Calculated properties

Q: What does r2SCAN meta-GGA give for BeS3Si (space group P4_2/mnm) (temperature: 300)?
A: The mean lattice thermal conductivity with one isotope of each element at 300 K by the Boltzmann equation in r2SCAN is 18.65 W/(m K), the share of the heat-carrying phonons' scattering that is by four-phonon collisions at 300 K by the Boltzmann equation in r2SCAN is 6.1 % and the free path beyond which half of the heat is carried at 300 K by the Boltzmann equation in r2SCAN is 70.6 nm.

Task: estimate the r2SCAN meta-GGA result for the (100) surface of MgSiN2 (space group P41212).
Answer: ionization energy 5.05 eV

Task: estimate the HSE06, on the structure from r²SCAN, of the electrons alone, at long wavelengths result for Gd9O28TaTi6 (space group P1).
Answer: refractive index 2.164 and birefringence 0.044

Q: What does r2SCAN meta-GGA give for the (113) surface of Li5Pd2As (space group P4/mmm)?
A: The surface energy is 0.74 J/m2.

Task: estimate the r2SCAN meta-GGA result for CaPr2Y2Zn3 (space group P4/mmm).
Answer: bulk modulus 41 GPa

Q: What does r²SCAN+U give for Cu2O4Pb3 (space group Im-3m)?
A: The energy of formation is -1.01 eV/atom.

Q: What does r2SCAN meta-GGA give for a (112)-oriented B8DyNi2Pa surface (space group I4/mmm) (spin polarisation off)?
A: The work function is 3.86 eV.

Q: What does HSE06 hybrid DFT give for CdO7Ti3 (space group Cc)?
A: The electronic permittivity is 5.23, the lowest optical vibration at Γ is 72 cm⁻¹ and the highest vibration at Γ, with the longitudinal shift is 899 cm⁻¹.

Q: What does r2SCAN meta-GGA give for Pt2HfO6 (space group Cmmm)?
A: The net moment is 0.00 μB/atom.

Q: What does r2SCAN meta-GGA give for NaSiB3 (space group R-3m)?
A: The volume is 11.8 Å³/atom.

Task: estimate the Boltzmann equation in r²SCAN, with Zn's mass set to 9 result for BeGeP4SnZn (space group I-4) (temperature: 300, mass of: Zn, mass: 9.0).
Answer: share of the lattice thermal conductivity that is tunnelling between modes at 300 K by the Boltzmann equation in r2SCAN, with one element's mass changed 0.14 %, share of the heat-carrying phonons' scattering that is by four-phonon collisions at 300 K by the Boltzmann equation in r2SCAN, with one element's mass changed 5.5 %, free path beyond which half of the heat is carried at 300 K by the Boltzmann equation in r2SCAN, with one element's mass changed 440.7 nm, lattice thermal conductivity along a at 300 K by the Boltzmann equation in r2SCAN, with one element's mass changed 38.17 W/(m K), lattice thermal conductivity along b at 300 K by the Boltzmann equation in r2SCAN, with one element's mass changed 38.17 W/(m K) and lattice thermal conductivity along c at 300 K by the Boltzmann equation in r2SCAN, with one element's mass changed 34.15 W/(m K)

Task: estimate the r²SCAN, for the best-conducting or the mean polarisation result for Cs3Ge (space group I-43m) (wavelength: 555, thickness: 200).
Answer: energy of the lowest plasmon for the best-conducting or the mean polarisation 1.46 eV